First-principles data

According to HISS, a vacancy on the Si sublattice in 3C-silicon carbide (No. 216) (total spin moment of 1 μB in the +1 charge state and 0 μB in the 0 charge state) (remark: the same atoms are lower as another defect; may be a broken-symmetry spin state; the spin is unsure; such values missed their lab check) has a vertical luminescence energy for conduction-band electron capture, initial defect charge +1 of 2.27 eV and a vertical valence-band-to-defect transition energy, initial charge +1 of 0.48 eV.
According to DD-r²SCAN, a vacancy on the Al sublattice in α-alumina (total spin moment of 1 μB in the -2 charge state and 0 μB in the -3 charge state) (remark: such values missed their lab check) has a vertical luminescence energy for conduction-band electron capture, initial defect charge -2 of 5.47 eV, a vertical electron photoionization energy of the defect in charge state -3 of 8.76 eV, a vertical optical emission energy, defect to valence band, charge -3 before capture of 1.39 eV and a vertical valence-band-to-defect transition energy, initial charge -2 of 4.68 eV.
At the r2SCAN level, interstitial O in monoclinic HfO2 (P21/c) (net spin 1 μB at charge +1 and 0 μB at charge 0) (remark: such energies were too low in their lab check) shows a vertical luminescence energy for conduction-band electron capture, initial defect charge +1 of 2.67 eV.
According to r2SCAN, the H interstitial neighboring a B dopant on a Si site in β-silicon nitride (No. 176) (N↑ − N↓ equivalent to 1 μB at q = -1 and 0 μB at q = -2, higher-lying local minimum at q = -2) (remark: one charge is never the lowest (negative U); it has rearranged away from the named sites; the pair isn't bound at some charges; such energies were too low in their lab check) has a vertical luminescence energy for conduction-band electron capture, initial defect charge -1 of 0.66 eV, a vertical electron photoionization energy of the defect in charge state -2 of 4.25 eV, a vertical optical emission energy, defect to valence band, charge -2 before capture of 0.74 eV and a vertical valence-band-to-defect transition energy, initial charge -1 of 4.33 eV.
At the HSE06 level, a vacancy on the Zn sublattice in B4 zinc oxide (total spin moment of 1 μB in the -1 charge state and 0 μB in the -2 charge state) (remark: such energies were too low in their lab check) shows a vertical luminescence energy for conduction-band electron capture, initial defect charge -1 of 0.58 eV, a vertical electron photoionization energy of the defect in charge state -2 of 1.98 eV, a vertical optical emission energy, defect to valence band, charge -2 before capture of 0.57 eV and a vertical valence-band-to-defect transition energy, initial charge -1 of 1.96 eV.
According to r2SCAN, the N interstitial in monoclinic gallium oxide (N↑ − N↓ equivalent to 2 μB at q = +1 and 1 μB at q = 0, higher-lying local minimum at q = +1) (remark: the host also self-traps holes; such energies were too low in their lab check) has a vertical optical emission energy, defect to valence band, charge 0 before capture of 0.21 eV and a vertical valence-band-to-defect transition energy, initial charge +1 of 2.68 eV.
According to HSE06, a vacancy on the O sublattice in HZO (No. 7) (O position, neighbour shell 2 Hf + 2 Zr averaging 2.19 Å, spin moment 1 μB at q = -1, 0 μB at q = -2) (remark: the host also self-traps holes; such energies were too low in their lab check) has a vertical optical emission energy, defect to valence band, charge -2 before capture of 4.52 eV.
According to HSE06, an Os dopant on a Si site in α-quartz silica (total spin moment of 2 μB in the +2 charge state and 1 μB in the +1 charge state) (remark: the spin is unsure; such energies were too low in their lab check) has a vertical luminescence energy for conduction-band electron capture, initial defect charge +2 of 5.53 eV and a vertical valence-band-to-defect transition energy, initial charge +2 of 2.29 eV.
At the HISS level, a vacancy on the Si sublattice neighboring a Ga dopant on a Si site in zinc-blende GeSi (No. 216) (atomically ordered alloy, net magnetization 0 μB/cell (q = -1), 1 μB/cell (q = -2)) (remark: the same atoms are lower as another defect; the spin is unsure; a lower electronic state was found; the pair isn't bound at some charges; such values missed their lab check) shows a vertical luminescence energy for conduction-band electron capture, initial defect charge -1 of 0.37 eV, a vertical electron photoionization energy of the defect in charge state -2 of 0.64 eV, a vertical optical emission energy, defect to valence band, charge -2 before capture of 0.71 eV and a vertical valence-band-to-defect transition energy, initial charge -1 of 0.99 eV.
At the DD-r²SCAN level, a vacancy on the O sublattice in c-indium oxide (total spin moment of 0 μB in the +2 charge state and 1 μB in the +1 charge state) (remark: the host also self-traps holes; such values missed their lab check) shows a vertical optical emission energy, defect to valence band, charge +1 before capture of 2.33 eV.
According to r2SCAN, a vacancy on the N sublattice neighboring a Ca dopant on a Ga site in wurtzite gallium nitride (No. 186) (total spin moment of 1 μB in the +1 charge state and 0 μB in the 0 charge state) (remark: such energies were too low in their lab check) has a vertical luminescence energy for conduction-band electron capture, initial defect charge +1 of 1.07 eV and a vertical valence-band-to-defect transition energy, initial charge +1 of 1.29 eV.
At the r2SCAN level, a S dopant on an O site in rock-salt magnesium oxide (total spin moment of 1 μB in the +1 charge state and 0 μB in the 0 charge state) (remark: such energies were too low in their lab check) shows a vertical luminescence energy for conduction-band electron capture, initial defect charge +1 of 4.80 eV and a vertical valence-band-to-defect transition energy, initial charge +1 of 0.89 eV.
According to DD-r²SCAN, the Ga–vacancy pair in diamond cubic silicon (total spin moment of 1 μB in the 0 charge state and 2 μB in the -1 charge state) (remark: the spin is unsure; such values missed their lab check) has a vertical luminescence energy for conduction-band electron capture, initial defect charge 0 of 0.36 eV, a vertical electron photoionization energy of the defect in charge state -1 of 0.68 eV, a vertical optical emission energy, defect to valence band, charge -1 before capture of 0.47 eV and a vertical valence-band-to-defect transition energy, initial charge 0 of 0.79 eV.
According to r2SCAN, Mn on Ga's site in zinc-blende GaAs (F-43m) (net spin 4 μB at charge 0 and 5 μB at charge -1) (remark: depends on the cell's size; such energies were too low in their lab check) has a vertical luminescence energy for conduction-band electron capture, initial defect charge 0 of 0.76 eV, a vertical electron photoionization energy of the defect in charge state -1 of 0.85 eV, a vertical optical emission energy, defect to valence band, charge -1 before capture of 0.10 eV and a vertical valence-band-to-defect transition energy, initial charge 0 of 0.19 eV.
According to HSE06, Ge on Zr's site in monoclinic ZrO2 (P21/c) (net spin 0 μB at charge 0 and 1 μB at charge -1) (remark: one charge is never the lowest (negative U); the host also self-traps holes; such energies were too low in their lab check) has a vertical optical emission energy, defect to valence band, charge -1 before capture of 2.08 eV.